{"formula": "RhCo3", "sg": "P-6m2, #187", "xc": "PBE", "Drude plasma energy (along c) [eV]": 5.317, "resistivity times mean free path, ρλ (mean over directions) [10⁻¹⁶ Ω m²]": 6.701, "resistivity times mean free path, ρλ (in the basal plane) [10⁻¹⁶ Ω m²]": 6.618, "resistivity times mean free path, ρλ (along c) [10⁻¹⁶ Ω m²]": 6.874}
{"formula": "SrCaAl4Si4", "sg": "P2/m, #10", "case": "under biaxial strain of -1% in the (001) plane", "xc": "PBE", "remark": "doubtful", "density of states within about 0.2 eV of the Fermi level [states/eV per atom]": 0.101}